Calculated properties

monoclinic Al2TeSe2 in Cc
functional: diffusion Monte Carlo on cohesion (with LDA's fixed nodes, against r²SCAN)
DMC correction to the cohesive energy: 0.06 eV atom⁻¹

SrAl2Sb2O7 in R32
functional: diffusion Monte Carlo on cohesion (with LDA's fixed nodes, against r²SCAN)
DMC correction to the cohesive energy: 0.02 eV atom⁻¹

monoclinic potassium hexabromotellurate(IV)
functional: diffusion Monte Carlo on cohesion (with LDA's fixed nodes, against r²SCAN+rVV10)
DMC correction to the cohesive energy: -0.10 eV atom⁻¹

Li6MgI8 in Fm-3m
functional: diffusion Monte Carlo on cohesion (with LDA's fixed nodes, against r²SCAN)
DMC correction to the cohesive energy: 0.09 eV atom⁻¹

trigonal elemental selenium
functional: diffusion Monte Carlo on cohesion (with LDA's fixed nodes, against r²SCAN+rVV10)
DMC correction to the cohesive energy: -0.26 eV atom⁻¹

MgSiAsP in I212121
functional: diffusion Monte Carlo on cohesion (with LDA's fixed nodes, against r²SCAN+rVV10)
DMC correction to the cohesive energy: -0.16 eV atom⁻¹

BeAl2SiN4 in Pmn21
functional: diffusion Monte Carlo on cohesion (with LDA's fixed nodes, against r²SCAN)
DMC correction to the cohesive energy: 0.00 eV atom⁻¹

monoclinic LiBeN in P2_1/c
functional: diffusion Monte Carlo on cohesion (with LDA's fixed nodes, against r²SCAN)
DMC correction to the cohesive energy: -0.11 eV atom⁻¹

BaCd2P2 in P-3m1
functional: diffusion Monte Carlo on cohesion (with LDA's fixed nodes, against r²SCAN+rVV10)
DMC correction to the cohesive energy: -0.22 eV atom⁻¹

trigonal Y6MgSi2S14 in P3
functional: diffusion Monte Carlo on cohesion (with LDA's fixed nodes, against r²SCAN)
DMC correction to the cohesive energy: 0.10 eV atom⁻¹

rhombohedral As2Te2S in R-3m
functional: diffusion Monte Carlo on cohesion (with LDA's fixed nodes, against r²SCAN+rVV10)
DMC correction to the cohesive energy: -0.21 eV atom⁻¹

trigonal Sr2Mg(CO3)3 in P31c
functional: diffusion Monte Carlo on cohesion (with LDA's fixed nodes, against r²SCAN)
DMC correction to the cohesive energy: -0.10 eV atom⁻¹

Si2ON2 in Cmc21
functional: diffusion Monte Carlo on cohesion (with LDA's fixed nodes, against r²SCAN)
DMC correction to the cohesive energy: 0.08 eV atom⁻¹

SiC4H8Br4 in P-421c
functional: diffusion Monte Carlo on cohesion (with LDA's fixed nodes, against r²SCAN)
DMC correction to the cohesive energy: 0.04 eV atom⁻¹

rhombohedral tetraaluminium tricarbide
functional: diffusion Monte Carlo on cohesion (with LDA's fixed nodes, against r²SCAN)
DMC correction to the cohesive energy: -0.03 eV atom⁻¹

monoclinic Mg7Al22O40 in Cm
functional: diffusion Monte Carlo on cohesion (with LDA's fixed nodes, against r²SCAN)
DMC correction to the cohesive energy: -0.01 eV atom⁻¹

CsAlO2 in Fd-3m
functional: diffusion Monte Carlo on cohesion (with LDA's fixed nodes, against r²SCAN)
DMC correction to the cohesive energy: 0.02 eV atom⁻¹

Ba2B2O5 in P21/c
functional: diffusion Monte Carlo on cohesion (with LDA's fixed nodes, against r²SCAN)
DMC correction to the cohesive energy: -0.09 eV atom⁻¹

monoclinic Ca4AsBr5 in C2/m
functional: diffusion Monte Carlo on cohesion (with LDA's fixed nodes, against r²SCAN)
DMC correction to the cohesive energy: -0.02 eV atom⁻¹

triclinic NaC2H3N4·2H2O in P-1
functional: diffusion Monte Carlo on cohesion (with LDA's fixed nodes, against r²SCAN+rVV10)
DMC correction to the cohesive energy: -0.04 eV atom⁻¹

AlPS4 in P-42c
functional: diffusion Monte Carlo on cohesion (with LDA's fixed nodes, against r²SCAN+rVV10)
DMC correction to the cohesive energy: -0.12 eV atom⁻¹

monoclinic Sr3P14 in P2_1/c
functional: diffusion Monte Carlo on cohesion (with LDA's fixed nodes, against r²SCAN)
DMC correction to the cohesive energy: -0.09 eV atom⁻¹

monoclinic AsS2 in P2_1
functional: diffusion Monte Carlo on cohesion (with LDA's fixed nodes, against r²SCAN+rVV10)
DMC correction to the cohesive energy: -0.23 eV atom⁻¹

monoclinic Li3ScCl6 in C2
functional: diffusion Monte Carlo on cohesion (with LDA's fixed nodes, against r²SCAN)
DMC correction to the cohesive energy: 0.02 eV atom⁻¹